{"compound": "the gas-phase protolysis ReF6 + HI → ReF5I + HF", "method": "transition-state theory with Eckart tunneling on ωB97M-V//ωB97X-D3(BJ)", "remark": "this method missed its lab check on rates; strong spin-orbit coupling is left out", "log₁₀[k∞(100 °C)/(cm³ molec⁻¹ s⁻¹)]": -29.8, "log₁₀[k∞(200 °C)/(cm³ molec⁻¹ s⁻¹)]": -26.3, "log₁₀[k∞(300 °C)/(cm³ molec⁻¹ s⁻¹)]": -24.0, "log₁₀[k∞(400 °C)/(cm³ molec⁻¹ s⁻¹)]": -22.3}